Computed values

| compound | space group | functional | real part of the relative permittivity at 633 nm |
|---|---|---|---|
| Mn₃P | #82 | r2SCAN meta-GGA | 0.68 |